monolayer CdCl₂ on monolayer HfSe₂ in antiparallel AbC BaC stacking, site order bottom to top, uppercase = anion, coherently strained layers | rev-vdW-DF2 with spin-orbit coupling (remark: not checked against measurements) | absolute Γ-point VBM position (referenced to the vacuum above) -5.527 eV | layer-projected weight of the valence band maximum (VBM) on layer 1 from the bottom 100 % | layer-projected weight of the valence band maximum (VBM) on layer 2 from the bottom 0.00 % | E_CBM(M) − E_vac (top side) -5.117 eV | share of the CBM partial charge density in layer 1 from the bottom 100 % | share of the CBM partial charge density in layer 2 from the bottom 0.00 %
monolayer MgCl₂ on monolayer PtS₂ in antiparallel AbC BaC stacking, site order bottom to top, uppercase = anion, coherently strained layers | rev-vdW-DF2 with spin-orbit coupling (remark: not checked against measurements) | valence band edge Ev relative to the upper vacuum level (at fractional position 0.30 along the line from Γ to K) -6.315 eV | layer-projected weight of the valence band maximum (VBM) on layer 1 from the bottom 97 % | layer-projected weight of the valence band maximum (VBM) on layer 2 from the bottom 3 % | E_CBM − E_vac(top) at 0.46 of the way from Γ to M -4.660 eV | share of the CBM partial charge density in layer 1 from the bottom 99 % | share of the CBM partial charge density in layer 2 from the bottom 1 %
CuInP₂S₆-type monolayer of AgBiP₂S₆, dipole-up state, relaxation started from a polar geometry | r²SCAN (remark: not checked against measurements; it has no polar well) | valence band maximum with respect to the top-surface vacuum level -6.317 eV | conduction band edge Ec relative to the vacuum level on the upper side -4.080 eV
parallel-stacked bilayer GaS in the AbbA BccB configuration, biaxial strain of +2%, stacking sequence read from the bottom up, capital letters denote anions | LDA (remark: not checked against measurements) | valence band maximum with respect to the top-surface vacuum level -5.961 eV | conduction band edge Ec relative to the vacuum level on the upper side -4.184 eV